{"formula": "gas-phase SiF3⁺ formation via e⁻ + (SiF3)2O → SiF3O + SiF3⁺ + 2e⁻", "case": "parent molecule: hexafluorodisiloxane", "xc": "ωB97M-V//ωB97X-D3(BJ)", "remark": "not checked against measurements", "thermodynamic threshold (T = 0 K) [eV]": 15.44}
{"formula": "gas-phase dissociative electron attachment e⁻ + TiCl3(NEtMe) → TiCl2(NEtMe)⁻ + Cl", "xc": "ωB97M-V//ωB97X-D3(BJ)", "remark": "not checked against measurements", "thermodynamic threshold (T = 0 K) [eV]": 2.66}